First-principles data

the Σ11 (332)[1-10] symmetric tilt grain boundary in L12 Al3Sc was studied in GGA-PBEsol (remark: not checked against measurements; a lower structure may exist; may depend on the cell's size), where its separation work equals 2.18 J/m2.
the (32-54) twin boundary in WC-type MoP was studied in r²SCAN (remark: not checked against measurements), where its separation work equals 2.67 J/m2.
Within r²SCAN, the Σ29 (520)[001] symmetric tilt grain boundary in diamond-cubic Ge (remark: not checked against measurements; may depend on the cell's size) is found to have a separation work of 1.93 J/m2.
Within GGA-PBEsol, the (211) twin boundary in θ-CuAl2 (remark: not checked against measurements) is found to have a separation work of 2.37 J/m2.